First-principles data

V2SiO4 (Imma), (013) surface | r2SCAN+U (remark: may be polar) | surface formation energy 1.54 J/m²